Computed values

HSE06@PBE run on AlB₂N₂P (space group I4̄m2, tetragonal), -3.6% [100] uniaxial strain, lateral dimensions fixed finished: computed Eg (direct) = 1.678 eV
DFT (PBEsol) run on Ba2N (space group R-3m), +2% biaxial strain in the (0001) plane finished: (0001) out-of-plane strain = -0.645 %
PET-OMAD-S (machine-learned potential) run on TaV (space group Pm3̄m, cubic) finished: isotropic shear modulus μ (Hill approximation) = 25.06 GPa, aggregate Young's modulus Y (VRH) = 71.66 GPa, maximum zone-centre vibrational frequency of the computational cell = 237.9 1/cm, mixing energy relative to V and Ta in the Im3̄m structure = 16.89 meV/atom, isotropic Poisson ratio (VRH) = 0.430, longitudinal acoustic velocity (polycrystalline average) = 4.021 km/s
PET-OMAD-S (machine-learned potential) run on Ti₄CN₃ (space group Pm3̄m, cubic) (remark: without LO-TO splitting) finished: highest optical phonon frequency at Γ = 639 1/cm
PET-OMAD-S (machine-learned potential) run on AlBAs₂ (space group R3m, rhombohedral) finished: isotropic shear modulus μ (Hill approximation) = 49.48 GPa, aggregate Young's modulus Y (VRH) = 124.4 GPa, C11 = 143.2 GPa, C12 = 44.67 GPa, C13 = 49.61 GPa, C33 = 206.9 GPa
DFT (PBEsol) run on ordered Rb₀.₂₅K₀.₇₅Cl (space group Pm3̄m, cubic) finished: speed of sound (shear waves, polycrystal) = 2.049 km/s, elastic Debye temperature θD = 214.5 K [expt.: Rb0.25K0.75Cl (alloy, rock salt, Fm-3m): transverse speed of sound = 1.986 km/s (300 K, Hill average from single-crystal constants, resonance), Debye temperature = 207.1 K (300 K, from elastic constants, Hill average from single-crystal constants, resonance)]
PET-OMAD-S (machine-learned potential) run on delafossite YCuO₂ (space group R3̄m, rhombohedral) (remark: without LO-TO splitting) finished: highest optical phonon frequency at Γ = 669 1/cm
DFT (PBEsol) run on W3Nb2 (space group R-3m) finished: intrinsic resistivity at 300 K = 5 micro-ohm cm
BLYP run on PbZnS₂ (space group P4̄m2, tetragonal) finished: conduction-band effective mass = 0.37 m_e
DFT (PBEsol) run on hafnon (HfSiO₄) finished: unit cell dimension a = 6.581 Å, c-axis lattice parameter = 5.965 Å, density ρ = 6.956 g/cm³, avg. NN distance rNN = 1.711 Å, min. Si–1NN distance = 1.631 Å, maximum distance from Si to its first-shell neighbors = 1.631 Å [expt.: a = 6.573, c = 5.964 Å (hafnon), density = 6.97 g/cm³ (hafnon (zircon type))]
r2SCAN meta-GGA run on AlB2-type ScB₂ (space group P6/mmm, hexagonal), shear strain of +2.25% between the [112̄0] and [11̄00] directions finished: DOS near EF (about ±0.2 eV) = 0.281 states/eV per atom, average electron speed at the Fermi level = 6.297 10⁵ m/s, ħω_p (directional average) = 5.606 eV, directionally averaged resistivity–mean free path product = 10.44 10⁻¹⁶ Ω m², strain-induced change in total energy = 3.732 meV/atom, τ = 5.279 GPa
DFT (PBEsol) run on antifluorite Na2Se (space group Fm-3m), -2% biaxial strain in the (110) plane finished: longitudinal acoustic velocity (polycrystalline average) = 4.228 km/s, speed of sound (shear waves, polycrystal) = 2.388 km/s, elastic Debye temperature θD = 269.4 K
DFT (PBEsol) run on HfWC (space group P3m1) finished: lowest zone-centre optic mode frequency (negative when imaginary) = 118.2 1/cm
DFT (PBEsol) run on layered alpha-LiAlO₂ finished: K0 = 149 GPa
PET-OMAD-S (machine-learned potential) run on ZrTaNb₂N₄ (space group P6̄m2, hexagonal) finished: C44 = 161.1 GPa, isotropic Poisson ratio (VRH) = 0.265, longitudinal acoustic velocity (polycrystalline average) = 7.018 km/s, speed of sound (shear waves, polycrystal) = 3.966 km/s, elastic Debye temperature θD = 595.3 K
r2SCAN meta-GGA run on L11 PtCu (space group R-3m), at 1.5 GPa finished: DOS near EF (about ±0.2 eV) = 0.385 states/eV per atom, average electron speed at the Fermi level = 8.077 10⁵ m/s